At the r2SCAN+U level, monoclinic Li4MnSi2O7 (Cc) shows a mean net atomic charge of Li from Bader analysis of 0.90 e, a mean net atomic charge of Mn from Bader analysis of 1.48 e, a mean net atomic charge of Si from Bader analysis of 3.30 e and a mean net atomic charge of O from Bader analysis of -1.67 e. At the HSE level, CsKLiI3 (Cmcm) shows a calculated min. direct gap of 4.98 eV, a bandgap calculated with spin–orbit coupling (SOC) of 4.66 eV and a calculated SOC-corrected minimum direct gap of 4.66 eV.